{"formula": "FePt2Au", "sg": "No. 123", "xc": "PET-OMat-S (machine-learned potential)", "lowest zone-center optical phonon frequency (negative if imaginary) [1/cm]": 65.46}
{"formula": "Ni5SiSe2", "sg": "No. 139", "xc": "rVV10", "lowest zone-center optical phonon frequency (negative if imaginary) [1/cm]": 87.02}
{"formula": "Nb5Mo4Fe", "sg": "No. 123", "xc": "SevenNet-0 (machine-learned potential)", "lowest zone-center optical phonon frequency (negative if imaginary) [1/cm]": 40.89}
{"formula": "LaNi2GeSb", "sg": "No. 129", "xc": "PBEsol", "lowest zone-center optical phonon frequency (negative if imaginary) [1/cm]": 34.78}
{"formula": "Pd3AuZn4", "sg": "P4/mmm", "xc": "PET-OMat-S (machine-learned potential)", "lowest zone-center optical phonon frequency (negative if imaginary) [1/cm]": 45.18}
{"formula": "Y2CoZn", "sg": "No. 123", "xc": "MACE-MPA-0 (machine-learned potential)", "lowest zone-center optical phonon frequency (negative if imaginary) [1/cm]": 84.23}
{"formula": "Fe2Zr2CSi2", "sg": "No. 12", "xc": "PET-OMat-S (machine-learned potential)", "lowest zone-center optical phonon frequency (negative if imaginary) [1/cm]": 192.4}
{"formula": "MnCuGa", "sg": "No. 194", "xc": "PBEsol", "lowest zone-center optical phonon frequency (negative if imaginary) [1/cm]": 66.78}
{"formula": "YNiP2", "sg": "No. 119", "xc": "MACE-MPA-0 (machine-learned potential)", "lowest zone-center optical phonon frequency (negative if imaginary) [1/cm]": 125.4}
{"formula": "CdZn2S2Te", "sg": "No. 156", "xc": "PBEsol", "lowest zone-center optical phonon frequency (negative if imaginary) [1/cm]": 42.53}
{"formula": "Y3NiZn2Al3", "sg": "No. 189", "xc": "PBEsol", "lowest zone-center optical phonon frequency (negative if imaginary) [1/cm]": 118.2}
{"formula": "TiPd5Cu2", "sg": "No. 139", "xc": "PET-MAD-S 1.6 (machine-learned potential)", "lowest zone-center optical phonon frequency (negative if imaginary) [1/cm]": 100.9}
{"formula": "HfTiB4", "sg": "No. 119", "xc": "PBEsol", "lowest zone-center optical phonon frequency (negative if imaginary) [1/cm]": 249.5}
{"formula": "SrLa5In4", "sg": "No. 123", "xc": "PBEsol", "lowest zone-center optical phonon frequency (negative if imaginary) [1/cm]": 29.72}
{"formula": "Hf2NiCu3Al2", "sg": "No. 156", "xc": "MACE-MPA-0 (machine-learned potential)", "lowest zone-center optical phonon frequency (negative if imaginary) [1/cm]": 87.06}
{"formula": "MgHf2C", "sg": "No. 160", "xc": "PBEsol", "lowest zone-center optical phonon frequency (negative if imaginary) [1/cm]": 114.4}